Calculated properties

Q: What does DFT-PBE give for PbSiO₃ (space group Pm3̄m) (biaxially strained by -0.8% in the (111) plane) (remark: without LO-TO splitting)?
A: The highest phonon wavenumber at q = 0 (without LO–TO splitting) is 548 cm-1.

Q: What does RPBE give for BaSnTi₂O₆ (barium tin titanium oxide) (space group Amm2) (remark: doubtful: it relaxed to a cell whose proportions differ from the given one's by over 8%)?
A: The E_form is -2.5 eV atom⁻¹.